Ni$_{3}$Pd$_{2}$(001) surface (C2/m), 5.5 Å thick / PBEsol / DOS within ~0.2 eV of E$_{F}$ 1.570 states/eV per atom / near-E$_{F}$ spin polarization -78.93 % / maximum spin magnetic moment on a single atom 0.883 μB